{"formula": "amorphous InGaZnO4", "case": "O atom (bonded to 1 In, 1 Ga and 1 Zn; 3.11 Å from the defect) at an O vacancy holding one H (charge +1; as H on metal; the missing O was bonded to 1 In and 2 Zn; nearest metals Zn at 2.0 Å, In at 2.1 Å, Zn at 2.3 Å, Ga at 2.8 Å and Ga at 3.0 Å)", "xc": "r2SCAN", "remark": "not checked against measurements; a learned potential made the glass; without the cell's charged background, about 0.2 eV higher per unit of positive charge; with the core hole its sign may differ", "ΔE_B(O 1s, initial state) with respect to the pristine-film O average [eV]": 0.07, "initial-state O 1s core-level binding energy shift relative to the same atom in the defect-free structure [eV]": 0.05}